{"formula": "MoCl adsorbed on the Mo(111) surface", "xc": "rev-vdW-DF2", "remark": "this method missed its lab check", "formation energy w.r.t. Mo(s) + HCl(g) + H₂(g) [eV]": -2.07}
{"formula": "interstitial Cl in amorphous InGaZnO4 of low density (5.53 g/cm³)", "case": "at a site where it rests at charge -1 as a chloride ion, with Cl bonded to Zn at 2.24 Å, Zn at 2.36 Å, Fermi level at the conduction band minimum, against ½Cl2", "xc": "r2SCAN meta-GGA", "remark": "a learned potential made the glass; not checked against measurements; one site in one model", "E_form, charge state -1 [eV]": -1.39}
{"formula": "N_O defect in a-In-Zn-O (In/Zn = 5/1)", "case": "site: O, original bonds: In 2.08/2.13/2.17/2.27 Å, Fermi level: CBM, reference states: ½N₂ and ½O₂", "xc": "HSE06 hybrid DFT", "remark": "a learned potential made the glass; not checked against measurements, and a related check on crystals missed; one site in one model", "E_form, charge state +1 [eV]": 5.42, "E_form, charge state -1 [eV]": 4.32}
{"formula": "H_O in a-InZnO (In:Zn = 1:5)", "case": "Fermi level at the CBM, ½O₂ and ½H₂ as reference states, averaged over 3 sites with 2 In and 2 Zn as nearest neighbors", "xc": "HSE06 hybrid DFT", "remark": "a learned potential made the glass; not checked against measurements", "E_form, charge state +1 [eV]": 2.90}